DFT results

At the r2SCAN meta-GGA level, Ga2Co5Fe in I4/mmm shows an atomic volume of 12 Å3/atom.

At the HSE06 hybrid DFT level, Zn2Pd2AgAu2 in C2/m shows a calculated band gap of 0.0 eV.

According to r2SCAN meta-GGA, SnCdCu2Te4 in Aem2 has a Debye temperature from elastic constants of 176.8 K.

According to r2SCAN meta-GGA, TaZrHfTe6 in R3 (remark: doubtful: it includes the strain energy of another functional's geometry) has an E_f of -0.8 eV per atom.